Computed values

We ran PBE on Cs2BaEuCl6 [Cmc21] and found that its volume is 41 Å³/atom.
When triclinic lanthanum magnesium beryllium hydride LaMgBeH7 [P1, triclinic] is calculated with r2SCANh, the volume is 10 Å³/atom.
When half-Heusler PdLuSb [F-43m, cubic] is calculated with HSE06, the energy of formation is -1.3 eV/atom.
We ran PBE on YVO3 [Pnma] and found that its energy of formation is -2.9 eV/atom.
We ran HSEsol on orthorhombic rubidium gallium bromide RbGaBr4 [Pnma, orthorhombic] and found that its theoretical least direct gap is 4.66 eV, its density is 3.65 g/cm³ and its energy above competing phases is 11 meV/atom.
When trigonal AmCmO3 [P3m1, trigonal] is calculated with HSE06, the theoretical band gap is 2.9 eV.
We ran r2SCAN+D4 on orthorhombic CN2S2Cl2 [Pbcm, orthorhombic] and found that its energy of formation is 0.1 eV/atom.
When NiTi3S6 [P-31c] is calculated with r²SCAN, the net moment is 0.0 μB/atom.
When LaYCrN4 [P21] is calculated with r2SCAN+rVV10, the density is 5.57 g/cm³ and the cohesive energy is 5.88 eV/atom.
We ran r²SCAN on monoclinic manganese chloride MnCl [C2/m, monoclinic] and found that its volume is 22 Å³/atom.
When Rh2S3 (Pbcn) is measured, the density is 6.4 g/cm³ (298 K) and the cohesive energy is 4.61 eV per atom. When Rh2S3 [Pbcn] is calculated with r²SCAN, the density is 6.37 g/cm³ and the cohesive energy is 4.57 eV/atom.
We ran r2SCAN+rVV10 on Dy4O4(BO3)Cl [P21/c] (remark: 4f moments left out) and found that its net moment is 0.0 μB/atom.
We ran r²SCAN on orthorhombic K-Cd-Bi compound K2Cd3Bi4 [Cmce, orthorhombic] and found that its net moment is 0.0 μB/atom.
We ran PBE on tetragonal K-Au compound K2Au [I4/mcm, tetragonal] and found that its density is 3.63 g/cm³, its energy above competing phases is -16 meV/atom, its cohesive energy is 1.80 eV/atom and its states at Fermi level is 0.43 per eV per atom.
When tetragonal strontium actinium copper hydride SrAcCuH6 [I4mm, tetragonal] is calculated with r2SCANh, the theoretical band gap is 1.2 eV.
We ran r²SCAN on ErS2 [I4/mcm] and found that its volume is 20 Å³/atom.